Calculated properties

amorphous InGaZnO4, O atom (bonded to 1 Ga and 3 Zn; 3.45 Å from the defect) at interstitial H (charge +1; as a hydroxyl; nearest metals Ga at 2.5 Å, Zn at 2.5 Å, Zn at 2.5 Å, Zn at 2.6 Å and Ga at 3.0 Å) | LAK on r2SCAN geometries (remark: such values missed their lab check; a learned potential made the glass) | quadrupole coupling C_Q of ¹⁷O: -2.49 MHz